crystal; system; method; remark; reaction energy, ΔE [eV]
oxygen vacancy (V_O) close to the interface between amorphous HfO2 and amorphous In2O3; 1.0 Å into the amorphous HfO2 from interface 1, total charge +2, reaction: among the atoms of H in the O vacancy + H on a nearby anion, a step that breaks In-H, Hf-H and O-H and forms In-H, Hf-H and O-H; DFT-r2SCAN; "one path at one site in one model; not checked against measurements"; 0.00
Ge dangling bond back-bonded to three Ge atoms near the GeO2/Ge(001) interface; 1.5 Å into the Ge from interface 2, total charge 0, reaction: Ge• + H2O → Ge-OH + H; DFT-HSE06; "one path at one site in one model; the released atom ends up bonded, not free; an end point may not be fully relaxed; the path dips below its end; not checked against measurements"; 1.05
O vacancy close to the interface of a HfO2/SiO2 gate stack on Si0.75Ge0.25(001) biaxially strained to match Si; 2.6 Å into the amorphous SiO2 from interface 1, the upper (001) face of Si0.75Ge0.25 against SiO2, total charge 0, reaction: among the atoms of Si-Si + H2, a step that breaks H-H and forms Hf-O, Si-H and Si-H; HISS; "one path at one site in one model; the reactants have a lower arrangement; not checked against measurements"; -2.64
a regular Si-Si bond near the interface of Si4O5N2 on Si(001); 1.0 Å into the Si from interface 1, total charge 0, reaction: among the atoms of Si-Si + HCl, a step that breaks Si-Si and Cl-H and forms Si-H, Si-Cl and Si-H; r2SCAN+rVV10; "one path at one site in one model; not checked against measurements"; 0.22
threefold-coordinated N with a dangling bond (bonded to three Ga) near SiO2/GaN interfaces on polar GaN faces; 1.0 Å into the GaN from interface 2, the N face, (000-1), of GaN against SiO2, total charge 0, reaction: N• + H2 → N-H + H; r2SCAN+rVV10; "one path at one site in one model; the reactants have a lower arrangement; the products have a lower arrangement; not checked against measurements"; -0.55
a regular Ga-O bond near the interface of amorphous Al2O3 on β-Ga2O3(-201); 1.8 Å into the β-Ga2O3 from interface 1, total charge 0, reaction: Ga-O + H2 → Ga-H + H-O; RPBE; "one path at one site in one model; an end point may not be fully relaxed; the reactants have a lower arrangement; the products have a lower arrangement; not checked against measurements"; 1.02
a regular Zn-O bond near the interface of amorphous HfO2 on amorphous InGaZnO4; 0.4 Å into the amorphous HfO2 from interface 1, total charge 0, reaction: among the atoms of Zn-O + HF, a step that breaks Ga-O, Ga-O, Zn-O, Zn-O, O-H, Hf-O and Hf-O and forms Zn-O, O-H and Hf-O; DFT-HSE06; "one path at one site in one model; not checked against measurements"; -0.25
As DB with one Al, one Ga and one In back bond near the Al2O3/As-terminated In0.5Ga0.5As(001) interface; 1.0 Å into the In0.5Ga0.5As from interface 2, the lower As-terminated (001) face of In0.5Ga0.5As against Al2O3, total charge 0, reaction: As-H + H2O → As-OH + H2; r2SCAN+rVV10; "one path at one site in one model; an end point may not be fully relaxed; the end is hardly a minimum; the path dips below its start; not checked against measurements"; 1.10
host O atom near the interface of a-Al2O3 on a-In3GaZn2O8; 3.9 Å into the amorphous In3GaZn2O8 from interface 1, total charge +1, reaction: O-H → H on another O, sought towards the channel's middle; HISS; "one path at one site in one model; may include a change elsewhere in the stack; the products have a lower arrangement; not checked against measurements"; 0.19
a Si dangling bond (backed by two O and one Si) near the interface of SiO2 on Si(110); 1.4 Å into the amorphous SiO2 from interface 1, total charge 0, reaction: Si• + H2O → Si-OH + H; DFT-r2SCAN; "one path at one site in one model; the released atom ends up bonded, not free; an end point may not be fully relaxed; the path dips below its start; not checked against measurements"; -0.62
a regular Ga-O bond near the interface of amorphous Al2O3 on amorphous InGa3Zn2O8; 1.3 Å into the amorphous Al2O3 from interface 1, total charge 0, reaction: among the atoms of Ga-O + H2, a step that breaks H-H and forms O-H and Al-H; RPBE; "one path at one site in one model; not checked against measurements"; 0.83
regular Si-N bond near the interface of Si2N2O on Si(001); 2.2 Å into the amorphous Si2N2O from interface 1, total charge 0, reaction: Si-N + HF → Si-F + H-N; HISS; "one path at one site in one model; the bonds that change differ from those named; may include a change elsewhere in the stack; not checked against measurements"; -2.02
Si_2O≡Si dangling bond near the interface in Si(001)/SiO2/HfO2; 0.5 Å into the Si from interface 4, the lower (001) face of Si against SiO2, total charge 0, reaction: Si-H + NH3 → Si-NH2 + H2; DFT-HSE06; "one path at one site in one model; the molecule starts bonded to another atom; the products have a lower arrangement; not checked against measurements"; 1.65
DB_As (back bonds to 2 Ga + 1 Al) near the Al2O3/GaAs interface on the As-terminated (001) face of GaAs; 1.0 Å into the GaAs from interface 2, the lower As-terminated (001) face of GaAs against Al2O3, total charge +1, reaction: As-H + H on an anion → bare As + H2; HISS; "one path at one site in one model; the bonds that change differ from those named; an end point may not be fully relaxed; the path dips below its start; the reactants have a lower arrangement; not checked against measurements"; -1.76
an O vacancy near the interface of Al2O3 on Ge(001); 0.4 Å into the amorphous Al2O3 from interface 1, the upper (001) face of Ge against Al2O3, total charge 0, reaction: among the atoms of the O vacancy + H2, a step that breaks Ge-H, Ge-H and Al-O and forms Ge-H, Ge-H, Ge-O, O-Al, Al-O and Al-H; RPBE; "one path at one site in one model; not checked against measurements"; 0.15
regular O atom near the interface of amorphous Al2O3 on bixbyite In2O3(001); 1.9 Å into the amorphous Al2O3 from interface 1, total charge +1, reaction: O-H → H on another O, sought towards the channel's middle; DFT-HSE06; "one path at one site in one model; the reactants have a lower arrangement; the products have a lower arrangement; not checked against measurements"; -0.28
N-Si2 dangling bond near the polar GaN/Si3N4 interfaces; 5.5 Å into the amorphous Si3N4 from interface 1, the Ga face, (0001), of GaN against Si3N4, total charge 0, reaction: N• + H2 → N-H + H; HISS; "one path at one site in one model; an end point may not be fully relaxed; the path dips below its end; not checked against measurements"; -1.06
trivalent silicon center bonded to one Si and two O atoms near the interface in SiO2-covered Si0.75Ge0.25(110) strained to match Si; 1.4 Å into the amorphous SiO2 from interface 1, total charge 0, reaction: Si• + NH3 → Si-NH2 + H; LC-ωPBE; "one path at one site in one model; the released atom ends up bonded, not free; an end point may not be fully relaxed; the path dips below its end; not checked against measurements"; -0.38
C3≡Si• dangling bond near the SiO2/4H-SiC(1-100) interface; 0.3 Å into the 4H-SiC from interface 2, total charge 0, reaction: Si• + H2 → Si-H + H; RPBE; "one path at one site in one model; the end was held apart, and is no minimum; the same calculation in HSE06 missed its lab check"; 0.92
Si dangling-bond defect of the Si_2O≡Si type near the interface of HfO2 on Si(001); 0.4 Å into the Si from interface 1, the upper (001) face of Si against HfO2, total charge 0, reaction: Si• + HF → Si-F + H; DFT-r2SCAN; "one path at one site in one model; the released atom ends up bonded, not free; an end point may not be fully relaxed; the reactants have a lower arrangement; not checked against measurements"; -1.11
near-interface regular In–O bond, a-Al2O3 on a-InGaZnO4; 2.0 Å into the amorphous InGaZnO4 from interface 1, total charge 0, reaction: In-O + NH3 → In-NH2 + H-O; DFT-HSE06; "one path at one site in one model; the bonds that change differ from those named; an end point may not be fully relaxed; the path dips below its end; not checked against measurements"; 0.36
Si dangling bond (Ge, O, Si back bonds) near the interface in HfO2/SiO2/Si0.5Ge0.5(001) strained to match Si; 0.7 Å into the Si0.5Ge0.5 from interface 1, the upper (001) face of Si0.5Ge0.5 against SiO2, total charge 0, reaction: Si• + H2O → Si-OH + H; LC-ωPBE; "one path at one site in one model; the molecule starts bonded to another atom; the released atom ends up bonded, not free; the products have a lower arrangement; not checked against measurements"; 1.53
a regular Al-O bond near the interface of Al2O3 on GaN(0001); 1.6 Å into the amorphous Al2O3 from interface 1, the Ga face, (0001), of GaN against Al2O3, total charge 0, reaction: among the atoms of Al-O + H2, a step that breaks Ga-O, O-Al and H-H and forms Ga-H and O-H; r2SCAN+rVV10; "one path at one site in one model; not checked against measurements"; 0.51
oxygen vacancy (V_O) close to the interface between amorphous HfO2 and amorphous InGa3Zn2O8; 0.2 Å into the amorphous HfO2 from interface 1, total charge +2, reaction: H in the O vacancy + H on a nearby anion → the vacancy + H2; DFT-HSE06; "one path at one site in one model; an end point may not be fully relaxed; the reactants have a lower arrangement; the products have a lower arrangement; not checked against measurements"; -0.11